DFT results

A neutral vacant magnesium site (Va<sub>Mg</sub>) in beta-Mg<sub>2</sub>Si (24-atom simulation cell) was studied in SCAN, where its net spin moment of the cell equals 0.000 μB and its largest spin moment on one atom equals 0.000 μB.

Within DFT-PBEsol, the GeSi<sub>2</sub> (11-20) surface (P3m1, #156) (3.9 Å film with H-terminated surfaces) is found to have an electron affinity of 2.95 eV.

A nitrogen substitutional on carbon (N<sub>C</sub>) (site 4 of 7) in 21R-CSi (dopant: N, 14.3%) was studied in DFT-PBEsol (remark: doubtful), where its net spin moment of the cell equals 0.195 μB and its largest spin moment on one atom equals 0.021 μB.

Within DFT-PBE, TiRuV2O6 (R3) (remark: doubtful: the cell and its end members may not have kept one structure) is found to have an energy of mixing from TiVO3 and RuVO3 in the R3c structure of -0.269 meV/atom.

An arsenic substitutional on oxygen (As<sub>O</sub>) (next to 1 S) in a sheet of HfO<sub>2</sub>S<sub>3</sub>SeZr (-2% in-plane biaxial strain, 12.5% As doping) was studied in DFT-PBE (remark: doubtful: the moment doesn't fit the electron count, so bands are partly filled on this k-mesh), where its net spin moment of the cell equals 0.591 μB and its largest spin moment on one atom equals 0.119 μB.

ordered Cs<sub>0.5</sub>Li<sub>0.5</sub>AuS (C2/m, #12) was studied in mBJ, where its mean electron effective mass equals 0.45 electron masses.

Mn substituting for Cr in CrCo2Al (Fm-3m) (1 in 8) was studied in MACE-MPA-0 (machine-learned potential), where its substitution energy equals -0.49 eV.

Within DFT-PBE, GeHfN<sub>4</sub>Si (P2<sub>1</sub>/m, #11) (remark: doubtful: it includes the strain energy of another functional's geometry) is found to have a formation energy of -0.79 eV per atom.

Within DFT-r2SCAN, the zincblende CSn (110) surface (7.2 Å film with H-terminated surfaces) is found to have an ionization potential of 4.71 eV.

Mg3Sn2SiN6 (P31m) was studied in DFT-PBE, where its volume equals 13.1 Å³ per atom.

B<sub>4</sub>In<sub>2</sub>N<sub>3</sub>P<sub>3</sub> (Cm, #8) was studied in DFT-PBEsol, where its density of states within about 0.4 eV of the Fermi level equals 0.173 states/eV per atom.

Within r²SCAN+rVV10, the Co (110) surface (Fm-3m, #225) (5.0 Å thick layer) is found to have a work function of 4.58 eV. As measured, Co (fcc, Fm-3m) has a work function of 5 eV.